Computed values

RPBE+D3 run on ordered In0.5Ga0.5S0.5Se0.5 (P63mc, hexagonal), free-standing 2D crystal, 1 monolayer (remark: doubtful) finished: electron affinity = 4.20 eV